Calculated properties

α-AlF3(01-12) with one extra AlF3 formula unit, reaction Al* + 3 F* + H(Me2amd)(g) → AlF2(Me2amd)(g) + HF(g) (Me2amd = N,N'-dimethylacetamidinate) at the added Al atom (originally bonded to 5 F), surface area of 1.92 nm² per cell by ωB97M-V//r2SCAN+rVV10 (remark: r2SCAN+rVV10 missed its lab check on which materials etch) -> total reaction energy per atom removed 2.92 eV
wurtzite zinc oxide, substitutional Ni impurity at the Zn site, charge +1, spin 3/2, about C3v symmetry, nucleus: Zn with 4 O at 1.96 to 2.03 Å, 3.22 Å from the atom with the most spin, mean of 3 alike by HSE06 -> ⁶⁷Zn quadrupolar coupling constant C_Q 10.4 MHz, nuclear quadrupole coupling asymmetry η 0.23, spin density integrated over the atom's Voronoi cell 0.003 electrons, s-orbital spin population in the atom's PAW sphere -0.001 electrons, p-orbital spin population in the atom's PAW sphere 0.001 electrons, integrated d spin density inside the atomic PAW sphere 0.003 electrons